We ran DFT-PBEsol on cubic TaC and found that its magnetic moment is 0.0 μB/atom.